monoclinic iodine monochloride (P2$_1$/c) / r2SCAN+D3(BJ) / lowest optical phonon at the zone centre (negative if imaginary) 24.93 cm⁻¹
trigonal WRuAl (P3$_1$12) / r2SCAN+D3(BJ)+SOC / density of states within about 0.2 eV of the Fermi level 0.591 states/eV per atom